Si2CN4 (Aea2), vanadium (V, which isn't a vacancy) on C's site
functional: r2SCAN
remark: this charge state isn't settled
distance from the V atom to its nearest neighbour, N (charge -1): 1.69 Å
displacement of the V atom from the lattice site (charge -1): 1.22 Å